Crystal; Space group; Functional; Elongation of the equilibrium crystal shape; Wulff shape flatness; Surface area fraction of the dominant form on the equilibrium crystal shape [%]; Area-averaged γ of the equilibrium crystal shape (ECS) [J m⁻²]; Formation energy E_f of 5 nm NPs [eV atom⁻¹]; Equilibrium crystal shape (ECS) sphericity Ψ
ZrTi2O; Cmmm; r²SCAN+rVV10; 1.06; 1.008; 22; 2.37; -1.320; 0.95
BiGd3O3; C2/m; r²SCAN; 1.02; 1.147; 42; 0.77; -2.836; 0.90